Simulation summary

Formula & Symmetry & System & Functional & Result \\
\hline
BaGd$_{2}$O$_{4}$ & Pnma & - & r2SCAN meta-GGA & highest magnetic moment on any atom 6.85 μB; saturation magnetisation μ_0M_s 0.00 T; energy of the lowest non-ferromagnetic order relative to the ferromagnetic state -3 meV per magnetic atom \\
Ba$_{2}$Ca$_{2}$P$_{2}$O & I4/mmm & - & HSE06 hybrid DFT & theoretical smallest direct band-gap energy E$_{g}$,dir 1.14 eV \\
beta-Na2S2 & P63/mmc & (0001) surface & r²SCAN+rVV10 & surface energy 0.51 J/m2 \\
Sc$_{2}$NbNi$_{9}$ (100) surface & P4/mmm & - & r2SCAN meta-GGA & surface energy 2.38 J/m2 \\